Simulation summary

G0W0@ωB97X-D3(BJ)//ωB97X-D3(BJ) run on gaseous InMe, name: methylindium finished: binding energy of occupied level 1, counted from the highest, with levels of like energy grouped = 7.5 eV
RPBE on rescaled r2SCAN geometries run on titanium (space group P6₃/mmc, no. 194), freestanding nanowire (growth direction [10-10], diameter 0.59 nm), 8 atoms/cell (remark: partly reconstructed from the ideal cut) finished: largest atomic moment, m_max = 0.55 μ_B, minimum atomic magnetic moment m_min (negative when opposite to the largest moment) = -0.50 μ_B, signed sum of atomic magnetic moments in the 8-atom cell = 0.97 μ_B
ωB97M-V/SMD//B3LYP-D4 run on the aqueous cleavage of the Si-Ge bond of SiF3-Ge(GeH3)3 (a cluster model of SiGe) by OH⁻, 3 further explicit waters, etchant at 1 mol/L, associative path (remark: this method missed its lab check; no saddle was found, so a constrained structure stands in for it) finished: ΔG‡(TS1) vs. separated reactants (Si–O formation + H transfer, 25 °C) = 37.4 kJ mol⁻¹
optB88-vdW//rev-vdW-DF2 run on reaction Ru(CH2CHCHCH2)(PhEt)* → Ru(CH2CHCHCH2)* + PhEt* on Ru(10-15) precovered with 5.9 NH per nm², 1.69 nm² cell, PhEt: ethylbenzene (remark: the same calculation in rev-vdW-DF2 missed its lab check on clean surfaces' barriers; the barrier may be far too high, as the path may not begin at the reactant's lowest pose; the layer rearranges into a higher form than its reference, and a lower one may exist; the search may have missed a lower arrangement of the layer) finished: TS energy vs. gas-phase reactant = -2.17 eV